With r²SCAN+rVV10, we obtain for one Ar atom in amorphous phase of Y2O3 (static, min.-energy site, 1 cell, d(center–nearest atom) = 1.04 Å in pristine glass, min. contact d(Ar···O) = 2.84 Å) (remark: a learned potential made the glass; bonds of the glass change) a Bader effective charge of argon of -0.06 e, a greatest distance moved by any atom of the glass of 1.92 angstrom, a distortion energy of the glass matrix of 0.20 eV and a residual strain energy after gas removal of 0.03 eV.

With r²SCAN+rVV10, we obtain for one Ar atom in amorphous phase of Y2Si2O7 (at one cell's bottleneck, in a ring of 4 Y, 2 Si and 6 O atoms, centred 1.83 Å from the nearest atom of the undisturbed glass, closest contact Ar to O 2.56 Å, at the transition state) (remark: a learned potential made the glass; bonds of the glass change; one of the path's saddles is unconfirmed, so the barrier may be too low) a Bader effective charge of argon of -0.02 e, a greatest distance moved by any atom of the glass of 1.41 angstrom, a distortion energy of the glass matrix of 2.56 eV and a residual strain energy after gas removal of 0.33 eV.